Calculated properties

compound & space group & case & functional & remark & effective mass of electrons [m_e] \\
\hline
Al$_4$Ge & R$\bar{3}$m & - & r²SCAN & doubtful & 0.23 \\
Ga$_3$PAs$_2$ & P6$_3$mc & (10$\bar{1}$0) plane strained biaxially by +1.6%, remaining dimensions unchanged & GGA-PBEsol & - & 0.04 \\
K2TeBr6 & Fm-3m & at 2 GPa & GGA-PBE & - & 0.33 \\
Mg$_6$WSO$_{12}$ & R$\bar{3}$ & - & r²SCAN & - & 3.54 \\
In2Ga3P5 & C2 & - & GGA-PBEsol & - & 0.09 \\
PbTiO$_3$ & Pm$\bar{3}$m & at 5 gigapascals & r²SCAN & doubtful & 0.68 \\
LuBiIn$_2$O$_6$ & P$\bar{3}$m1 & - & GGA-PBEsol & - & 0.40 \\
HfZrSnO6 & #156 & - & r²SCAN & - & 0.76 \\
BAl$_3$N$_4$ & Cm & - & SCAN & - & 0.44 \\
TlReS$_4$ & I4$_1$/amd & - & revTPSS & - & 0.69 \\
In3AlP4 & P-43m & -2.4% biaxial strain in the (001) plane & GGA-PBE & - & 0.10 \\
rutile-type CaBr2 & P42/mnm & +2% uniaxial strain along [110] & GGA-PBE & - & 0.59 \\
HfZr3O8 & Pm & +2.4% biaxial strain in the (001) plane & GGA-PBE & doubtful & 1.71 \\
CdGeO$_2$ & P4mm & at 1 gigapascals & r²SCAN+rVV10 & - & 0.46 \\
Mg2GeSiN4 & Pc & +1.5% shear strain between [100] and [010] & GGA-PBEsol & - & 0.30 \\
Pb2AlNbO6 & Pmm2 & - & GGA-PBE & doubtful & 1.07 \\